the reaction in which GaH inserts into the bond between H$_3$Si and SnH$_3$ was studied in HSE06 (PySCF), where its ΔE‡_ins equals 29.33 kJ/mol, its energy change of the reaction equals -99.44 kJ/mol and its ΔE$_{ST}$ of the inserting species equals 198.08 kJ/mol.
the reaction in which B(OH) inserts into the bond between H$_3$C and SnH$_3$ was studied in MP2 (Psi4), where its ΔE‡_ins equals 95.39 kJ/mol, its energy change of the reaction equals -245.42 kJ/mol and its ΔE$_{ST}$ of the inserting species equals 270.87 kJ/mol.
Within OrbMol (a learned potential, on PBE0 structures), the reaction in which SnCl$_2$ inserts into the bond between H$_3$Si and SiH$_3$ is found to have a ΔE‡_ins of 162.33 kJ/mol, an energy change of the reaction of -27.09 kJ/mol and a ΔE$_{ST}$ of the inserting species of 193.55 kJ/mol.
Within HSE06 (PySCF), the reaction in which AlH inserts into the bond between H$_3$Sn and OH is found to have a ΔE‡_ins of -45.46 kJ/mol and an energy change of the reaction of -280.84 kJ/mol.
the reaction in which BCl inserts into the bond between H$_3$C and SiH$_3$ was studied in CCSD(T) at the basis limit, where its ΔE‡_ins equals 99.85 kJ/mol, its energy change of the reaction equals -241.53 kJ/mol and its ΔE$_{ST}$ of the inserting species equals 247.59 kJ/mol.
the reaction in which Ga(NH$_2$) inserts into the bond between H$_3$Si and SnH$_3$ was studied in MP2 (PySCF), where its ΔE‡_ins equals 101.65 kJ/mol and its energy change of the reaction equals -78.09 kJ/mol.
Within r2SCAN (PySCF), the reaction in which N(NH$_2$) inserts into the bond between H$_3$Si and SiH$_3$ is found to have a ΔE‡_ins of -8.44 kJ/mol, an energy change of the reaction of -280.81 kJ/mol and a ΔE$_{ST}$ of the inserting species of 33.61 kJ/mol.
Within CCSD(T) (PySCF, jul-cc-pV(D+d)Z), the reaction in which GeH$_2$ inserts into the bond between H$_3$Si and GeH$_3$ is found to have a ΔE‡_ins of 25.40 kJ/mol, an energy change of the reaction of -168.60 kJ/mol and a ΔE$_{ST}$ of the inserting species of 103.64 kJ/mol.
Within HSE06 (PySCF), the reaction in which Al(SH) inserts into the bond between H$_3$Si and SiH$_3$ is found to have a ΔE‡_ins of 95.28 kJ/mol, an energy change of the reaction of -99.62 kJ/mol and a ΔE$_{ST}$ of the inserting species of 209.19 kJ/mol.
the reaction in which Ga(SH) inserts into the bond between H$_3$Si and SnH$_3$ was studied in CCSD(T) (Psi4, jul-cc-pV(D+d)Z), where its ΔE‡_ins equals 116.23 kJ/mol and its energy change of the reaction equals -56.80 kJ/mol.
Within MP2 (PySCF, basis: jun-cc-pV(Q+d)Z), the insertion of SiF2 into H3C-SnH3 is found to have a ΔE‡_ins of 104.62 kJ/mol, an energy change of the reaction of -183.71 kJ/mol and a ΔE$_{ST}$ of the inserting species of 292.38 kJ/mol.
the reaction in which CF(OH) inserts into the bond between H$_3$C and SiH$_3$ was studied in OrbMol (a learned potential, on PBE0 structures), where its ΔE‡_ins equals 111.27 kJ/mol, its energy change of the reaction equals -165.56 kJ/mol and its ΔE$_{ST}$ of the inserting species equals 247.77 kJ/mol.
Within OrbMol (a learned potential, on PBE0 structures), the reaction in which Al(CH$_3$) inserts into the bond between H$_3$Si and SnH$_3$ is found to have a ΔE‡_ins of 79.43 kJ/mol, an energy change of the reaction of -60.82 kJ/mol and a ΔE$_{ST}$ of the inserting species of 135.27 kJ/mol.
the reaction in which AlCl inserts into the bond between H$_3$C and SiH$_3$ was studied in CCSD(T) at the basis limit, where its ΔE‡_ins equals 178.34 kJ/mol, its energy change of the reaction equals -68.95 kJ/mol and its ΔE$_{ST}$ of the inserting species equals 290.86 kJ/mol.
the reaction in which AlF inserts into the bond between H$_3$Sn and SbH$_2$ was studied in ωB97M-V (PySCF, def2-TZVPD), where its ΔE‡_ins equals 95.32 kJ/mol and its energy change of the reaction equals -67.28 kJ/mol.
Within MP2 (Psi4), the reaction in which Ga(SH) inserts into the bond between H$_3$Sn and SnH$_3$ is found to have a ΔE‡_ins of 79.07 kJ/mol, an energy change of the reaction of -73.53 kJ/mol and a ΔE$_{ST}$ of the inserting species of 275.31 kJ/mol.